DFT results

At the DFT (r2SCAN) level, Mn diffusion along the Σ5 (310)[001] symmetric tilt grain boundary in fcc Ir (remark: this method missed its lab check; may depend on the cell's width) shows an activation energy including any defect formation (along [001]) of 2.27 eV, an activation energy in the easiest direction minus the bulk's of -2.01 eV and an activation energy in the easiest direction minus the bulk's, plus the segregation energy of -2.24 eV.